Simulation summary

ZnCN2 (R-3m, no. 166) by r2SCAN → net magnetization 0.00 μB/atom